Simulation summary

1. gaseous SMe⁺, singlet, rearranged, cation of: methanethiyl radical: ωB97X-D3(BJ) shortest d(C–H) 1.087 Å, d(C–S) 1.609 Å